- trigonal Hg₃STe₂ (P3m1): Stillinger-Weber (force field) GH 16.11 GPa, Young's modulus (Voigt–Reuss–Hill average) 43.52 GPa, single-crystal elastic constant C11 70.87 GPa, single-crystal elastic constant C12 39.44 GPa, single-crystal elastic constant C13 35.51 GPa, single-crystal elastic constant C33 76.11 GPa
- monoclinic PbH₄O₂Br₂ (C2/m): MACE-MPA-0 (machine-learned potential) (remark: doubtful: it relaxed to a cell whose proportions differ from the given one's by over 8%) GH 3.61 GPa, Young's modulus (Voigt–Reuss–Hill average) 9.79 GPa, isotropic Poisson ratio (VRH) 0.356, vL (polycrystal) 2.112 km/s, speed of sound (shear waves, polycrystal) 0.998 km/s, Debye characteristic temperature from elastic data 122.2 K
- tetragonal Ti₂CrZn (P4/mmm): MACE-MPA-0 (machine-learned potential) GH 37.37 GPa, Young's modulus (Voigt–Reuss–Hill average) 101.0 GPa, single-crystal elastic constant C11 179.3 GPa, single-crystal elastic constant C12 68.14 GPa, single-crystal elastic constant C13 95.90 GPa, single-crystal elastic constant C33 137.5 GPa
- SrCaNI (P63mc): r²SCAN GH 31.02 GPa, Young's modulus (Voigt–Reuss–Hill average) 77.19 GPa, ΔE relative to R3̄m -1.41 meV per atom, isotropic Poisson ratio (VRH) 0.244, vL (polycrystal) 4.528 km/s